According to r2SCAN ΔSCF on r2SCAN+rVV10 geometries, a surface W atom (bonded to 2 O and 10 W, and to S of the adsorbate; 1.1 Å below the adsorbate-free surface's top heavy atom) beside reacted EtSH (split into C2H5S (on W) and H (on W)) on W(110), with half a layer of O in threefold hollows (2×1) (coverage 0.88 per nm²) (remark: its lab check passed, but had no case like this; other products may be lower) has a binding energy of the W 4f7/2 photoemission line (zero at the Fermi level, calibrated using one measured line) of 31.88 eV, a W 4f7/2 BE shift from the substrate signal of 0.49 eV, an initial-state component of the W 4f7/2 binding energy shift with respect to the substrate line of 0.58 eV and a final-state (screening) contribution to the W 4f7/2 binding energy shift from the substrate line of -0.09 eV.